DFT results

- (100) face of bare copper, ordered monolayer of the carboxylic acid C19H38O2 (R-COOH → RCOO* + ½ H2, R = octadecyl), packing density 5.26 molecules/nm², 2 per supercell: r2SCAN+rVV10 on rev-vdW-DF2 geometries (remark: this kind of calculation missed its lab check; such changes were mostly too negative) change in work function on coating -0.83 eV